Simulation summary

Calculations on In₆P₃SbAs₂ in P31m, trigonal with HSE06 (remark: doubtful: it includes the strain energy of another functional's geometry) yield an E_mix (ref. In₂PAs and In₂PSb, both P3m1) of -0.267 meV/atom.

With optB86b-vdW, we obtain for In₆P₃Sb₂As in P31m, trigonal (remark: doubtful: it includes the strain energy of another functional's geometry) an E_mix (ref. In₂PAs and In₂PSb, both P3m1) of -0.803 meV/atom.